Simulation summary

Crystal & Space group & System & Method & Remark & Result \\
\hline
a free-standing (100) film of 6 cation layers cut from cubic (fluorite, Fm-3m) CeO2 & - & with 1 HF taken up on each face per 29 Å² cell & one-shot HSE06 on r2SCAN+rVV10 orbitals and geometries & not checked against measurements; sensitive to the arrangement of H; the k-mesh can miss a band edge & ionization energy averaged over both surfaces 8.11 eV \\
reaction Ru(C6H6)(chd)* → Ru(cyclo[CH2CHCHCHCHCH])(C6H6)* + H* on Ru(10-15) precovered with 5.9 O per nm² & - & 1.69 nm² cell, chd: 1,3-cyclohexadiene & harmonic transition-state theory on rev-vdW-DF2 & this method missed its lab check on clean surfaces' barriers; the barrier may be far too high, as the path may not begin at the reactant's lowest pose; the layer rearranges into a higher form than its reference, and a lower one may exist; the search may have missed a lower arrangement of the layer; the barrier may be too low, as DFT didn't follow the whole path; may be too fast, as any rise to the separated fragments isn't counted & log₁₀ of the reaction probability per gas-surface collision at 300 °C, without blocking by the layer 0.0 \\
surface obtained by adding 22.4 O atoms per nm² to the bare (100) face of TiN & - & recoil ejection of O from the surface, kick along the outward normal to the O atom, which has 2 O-Ti bonds to the surface and is outermost, 0.71 nm² cell at 0 K, one trajectory after a recoil of 9.905 eV & r2SCAN molecular dynamics & - & atomic-sphere-projected spin magnetic moment of the oxygen at 5.1 fs into the trajectory 0.00 μB; atomic-sphere-projected spin magnetic moment of the oxygen at 11.27 fs into the trajectory 0.00 μB; atomic-sphere-projected spin magnetic moment of the oxygen at 18.16 fs into the trajectory 0.83 μB; atomic-sphere-projected spin magnetic moment of the oxygen at 28.89 fs into the trajectory 1.13 μB; atomic-sphere-projected spin magnetic moment of the oxygen at 42.97 fs into the trajectory 1.28 μB; atomic-sphere-projected spin magnetic moment of the oxygen at 59.72 fs into the trajectory 1.34 μB \\
C & Fd-3m & Pt on C's site, net spin 0 μB at charge 0 and 1 μB at charge -1, in a metastable form at charge -1 & hybrid DFT (HSE06) & the spin is unsure; such values missed their lab check & spectral width of the emission at T = 0 K (e⁻ capture, initial q = 0) 0.17 eV; full width at half maximum of the emission band at 0 K for hole capture at charge -1 0.19 eV \\
pristine (001) facet of m-HfO2 & - & F atom (bonded to Mo; F-Mo 1.84 Å) of intact adsorbed MoF6, coverage 0.95 per nm² & r2SCAN ΔSCF on r2SCAN+rVV10 geometries & not checked against measurements; the surface is metastable, as it has a lower form; partly dissociated, with a bond stretched by over 18%; at best metastable, as a reacted form is lower; a bond of the surface opens & F 1s CLS in the initial-state approximation, relative to F bonded to Mo in isolated MoF6 molecules -1.07 eV \\
wurtzite GaN co-doped with Ca (16.7% of cation sites) and Si (16.7% of cation sites) & - & (0001) film at 0% biaxial strain, one quasi-random Ga32Ca8Si8N48 cell, single domain & DFT-LDA & not checked against measurements & piezoelectric stress constant e33 0.90 C/m2; piezoelectric stress constant e31 -0.49 C/m2; piezoelectric stress constant e15 -0.34 C/m2; piezoelectric modulus e31,f of a laterally clamped film -0.81 C/m2 \\
amorphous InGaZnO_x (In/Ga/Zn molar ratio 5/1/6) & - & In atom (neighbours O at 2.12, 2.17, 2.20, 2.21 and 2.27 Å; H at 1.87 Å; nearest metal Zn at 2.92 Å; 1.87 Å from the defect) at interstitial H (charge -1; as H on metal; nearest metals In at 1.9 Å, In at 2.1 Å, Zn at 2.7 Å, Zn at 2.9 Å and In at 3.1 Å) & HSE06 on r2SCAN geometries & such values missed their lab check, which had only other elements; a learned potential made the glass; usually not the lowest form at this charge & ¹¹⁵In quadrupolar coupling constant C_Q -214 MHz; ηQ 0.58 \\
RuCp2/Mo(110) adsorption system with no coadsorbates & - & coverage 0.89 per nm², intact & r2SCAN+rVV10 & partly dissociated, with a bond stretched by over 18% & deformation energy of the substrate 0.37 eV; adsorbate preparation energy 7.68 eV \\
bixbyite In2O3 & Ia-3 & Os on In's site, charge +3, spin 1, on the In site with 6 O at a mean 2.19 Å, about C2 symmetry, nucleus: In with 6 O at 2.10 to 2.38 Å, 3.92 Å from the atom with the most spin, mean of 2 alike & PBEsol on HSE06 geometries & - & ¹¹⁵In nuclear quadrupole coupling constant -166 MHz; spin-up minus spin-down electron count in the atom's Voronoi cell 0.001 electrons \\
a-Hf2Si2O5N2 & - & reaction Hf-O + NH3 → Hf-NH2 + H-O of one molecule with one Hf-O bond, at one 2.03 Å bond picked as typical, with the attacked Hf bonded to 5 O and 1 N, and the leaving O to 1 Si and 2 Hf at angles of 84° and 131° to the bond & transition-state theory on r2SCAN+rVV10 & not checked against measurements; a learned potential made the glass; other bonds change too; may be several orders of magnitude too high; the search is unsure in glasses with a metal; includes the molecule's move from another atom, where it may react more easily; the attacked bond doesn't fully break; no tunnelling or back reaction & log10 rate coefficient (s⁻¹, molecule already at the bond, 25 °C) -14.9 \\
reaction NiCp(NO)* → Ni(Cp)* + NO* on Al-terminated NiAl(100) & - & - & RPBE//rev-vdW-DF2 & an adsorbate's ring lies on the surface, and has nearly left its metal; it probably has a faster way to split; no saddle, as the path falls straight to the products & forward barrier on the proposed reaction coordinate, measured from the adsorbed reactant 0.08 eV \\
amorphous InGaZnO_x (In/Ga/Zn molar ratio 2/1/3) & - & O atom (bonded to 2 In and 1 Ga; 2.82 Å from the defect) at an O vacancy holding two H (charge 0; as two H on metals; the missing O was bonded to 2 In and 2 Zn; nearest metals In at 2.2 Å, In at 2.2 Å, Zn at 2.4 Å, Zn at 3.1 Å and Zn at 3.1 Å) & DFT (r2SCAN) & not checked against measurements; a learned potential made the glass; with the core hole its sign may differ & initial-state O 1s binding energy relative to the average for oxygen in the defect-free film -0.13 eV; O 1s BE shift (initial state only, same atom, defective minus pristine) 0.07 eV \\
MoO(OH)Cl2* + H* → MoOCl2* + H2O* on Mo/Si-terminated tetragonal MoSi2(110) & - & - & r2SCAN+rVV10//rev-vdW-DF2 & the same calculation in rev-vdW-DF2 missed its lab check; the saddle is only one stage's, and another may be higher; DFT didn't follow the whole path & reaction barrier referenced to the separately adsorbed reactants 1.42 eV \\
InP & - & Si replacing P (Si_P), charge 0, spin 1/2, about Cs symmetry, nucleus: In with 1 Si at 2.55 Å and 3 P at 2.57 Å, 2.55 Å from the atom with the most spin & DD-PBE0 on HSE06 geometries & sensitive to the k-mesh & spin-up minus spin-down electron count in the atom's Voronoi cell -0.001 electrons \\
(101) surface of α-cristobalite SiO2 with 4.9 Q³ silanols/nm² & - & band of the O-H stretch of hydrogen-bonded OH bonded to Si (2 modes per cell) at the reacting site before the step O-Hf(C5H5)(OH)2* + H2O → O-Hf(OH)3* + CpH (earlier: HfCp(NMe2)3 binds at O-H and loses NMe2 as HNMe2, then H2O replaces the grafted group's NMe2 with OH, releasing HNMe2 (twice)), 1.6 nm² cell & r2SCAN+rVV10 & not checked against measurements & IR intensity per cell with the field normal to the surface 310 km/mol \\
hydrolysis of the Si–O bond of Si(OH)3-OH in aqueous solution & - & no further explicit waters, etchant at 1 mol/L, associative path & DLPNO-CCSD(T)/CBS//B3LYP-D4 plus ωB97M-V/SMD solvation & this method missed its lab check & ΔG of the reactant complex vs. separated reactants (25 °C) 6.7 kJ mol⁻¹; G(TS1) − G(separated reactants) for Si–O formation at 25 °C 109.5 kJ mol⁻¹; ΔG(INT) vs. separated reactants (adduct, 25 °C) 104.8 kJ mol⁻¹; ΔG_TS2 (Si-O breaking + H transfer, T = 25 °C, relative to the free reactants) 148.4 kJ mol⁻¹; ΔG of the product complex vs. separated reactants (25 °C) 8.0 kJ mol⁻¹ \\
NiSi & Pnma & Ge-C pair (Ge on Si's site and C off-centre on a vacant Ni site), MnP type structure, 96-site supercell, 2.01 Å apart, on lattice sites 2.26 Å apart, sharing 1 host neighbour, C beside 3 Si and 1 Ni & DFT (r2SCAN) & not checked against measurements; may include binding to the vacancy beside C & binding energy (positive for attraction) -0.039 eV \\
m-ZrO2 & - & C replacing O complexed with C replacing O (C_O–C_O), charge -1, spin 1/2, on the O site with 4 Zr at a mean 2.21 Å and the O site with 3 Zr at a mean 2.09 Å, about C1 symmetry, nucleus: C with 1 C at 1.44 Å and 4 Zr at 2.14 to 2.41 Å, part of the defect, 1.44 Å from the atom with the most spin & DD-PBE0 on HSE06 geometries & this charge is never the stable one & isotropic ¹³C hyperfine coupling constant -5.52 MHz; dipolar part of the ¹³C hyperfine interaction, (A∥ − A_iso)/2 15.1 MHz; spin-up minus spin-down electron count in the atom's Voronoi cell 0.190 electrons \\
GaN & - & Fe replacing Ga complexed with a N interstitial (Fe_Ga–N_i), net spin 4 μB at charge +2 and 3 μB at charge +1 & HISS & may be a broken-symmetry spin state; such barriers missed their lab check, and real ones can be far lower & classical activation energy for hole capture at charge +1, from the CC diagram 0.08 eV; Marcus activation energy for hole capture by the defect in charge state +1 0.09 eV \\
acid hydrolysis of the Ge–O bond in Ge(OH)3-OSiH3 (a cluster model of SiGe oxide) with aqueous H3O⁺ & - & 4 further explicit waters, etchant at 1 mol/L, associative path & LC-ωPBE-D3(BJ)/SMD//B3LYP-D4 & this method missed its lab check; the change with temperature is unreliable; probably too high, as the hydronium must stay beside the bond & log₁₀(k_TST/s⁻¹) per bond (80 °C, [etchant] = 1 M) 2.5; log₁₀(k_TST/s⁻¹) per bond (160 °C, [etchant] = 1 M) 2.3 \\
splitting of chemisorbed MoO2I2 into adsorbed MoO2I and an iodine adatom on Si-terminated Mo5Si3(110) & - & - & harmonic transition-state theory on optB88-vdW//rev-vdW-DF2 & the same calculation in rev-vdW-DF2 missed its lab check on barriers; close to its periodic image, so may depend on the cell's size; it probably has a faster way to split; no saddle, as the path falls straight to the products & log10(k1/s⁻¹), forward step, T = 200 °C 9.5; log10(k1/s⁻¹), forward step, T = 300 °C 9.9; log10(k1/s⁻¹), forward step, T = 400 °C 10.2; common logarithm of the rate constant of the back reaction in s⁻¹ per site, at 300 °C and unit coverages 3.8; log10 of the reactive sticking probability at 300 °C 0.0 \\
alpha-Al2O3 & - & Tc replacing Al (Tc_Al), charge +1, spin 3/2, about C3 symmetry, nucleus: Al with 6 O at 1.85 to 1.97 Å, 3.3 Å from the atom with the most spin, mean of 3 alike & r2SCAN on HSE06 geometries & the isotropic part lacks core polarization & isotropic hyperfine parameter a for ²⁷Al 4.76 MHz; axial part b of the aluminum-27 hyperfine interaction (A∥ = A_iso + 2b) 0.79 MHz \\
gaseous GeH2Br & - & name: bromogermyl radical & binary-encounter-Bethe (BEB) theory on G0W0 levels//ωB97X-D3(BJ) & not checked against measurements & energy of the electron-impact ionisation cross-section maximum 56 eV \\
wurtzite BeO & P63mc & In on Be's site next to a vacancy of Be, in the lowest form on its migration path & DFT (PBEsol) & a rival form or path lies close; not checked against measurements & lowest eigenvalue of the elastic dipole tensor in charge state -1, with the Fermi level at the VBM (positive for lattice expansion) 11.2 eV; elastic dipole P_mid (intermediate eigenvalue, positive for outward expansion of the crystal), charge -1, EF = VBM 20.3 eV; largest eigenvalue of the defect force-dipole tensor at charge -1, with the Fermi level at the valence band edge (positive when the defect expands the lattice) 31.1 eV \\